Computed values

At the DFT (r2SCAN) level, beta-lithium aluminide (space group #227) (-1% uniaxial strain parallel to [110]) shows an electron-phonon coupling constant λ of 0.219 and a mean free path le of conduction electrons at 300 K of 15.39 nm.
At the DFT (r2SCAN) level, Cu3Au-type InPt₃ shows an electron-phonon coupling constant λ of 0.431 and a mean free path le of conduction electrons at 300 K of 5.662 nm.
At the DFT (PBEsol) level, nickel disilicide (space group #225) (at 15 GPa) shows an electron-phonon coupling constant λ of 0.259 and a mean free path le of conduction electrons at 300 K of 14.71 nm.
Experiment gives Hf (P63/mmc) an electron–phonon coupling constant of 0.34 (empirical, from tunnelling, Tc and specific heat). At the DFT (r2SCAN) level, fcc hafnium shows an electron-phonon coupling constant λ of 0.988 and a mean free path le of conduction electrons at 300 K of 2.595 nm.
According to DFT (r2SCAN), rock-salt hafnium carbide (at 4 GPa) has an electron-phonon coupling constant λ of 0.181 and a mean free path le of conduction electrons at 300 K of 26.56 nm.
At the DFT (PBEsol) level, fluorite-type lanthanum dihydride (at 5 GPa) shows an electron-phonon coupling constant λ of 0.200 and a mean free path le of conduction electrons at 300 K of 11.00 nm.
At the DFT (PBEsol) level, ordered Ta₀.₅Nb₀.₅W (space group #216) (remark: doubtful) shows an electron-phonon coupling constant λ of 0.390.
At the DFT (PBEsol) level, MoNb (space group #221) shows an electron-phonon coupling constant λ of 0.280 and a mean free path le of conduction electrons at 300 K of 15.95 nm.